First-principles data

formula; space group; functional; crystal density [g/cc]; average nearest-neighbor distance ⟨d_NN⟩ [angstrom]; a [angstrom]; lattice parameter c [angstrom]; mean distance between the tin site and the 6 closest atoms [angstrom]
Sn₂GeO₃; P6̄m2; DFT-PBEsol; 6.889; 2.422; 3.218; 9.626; 2.507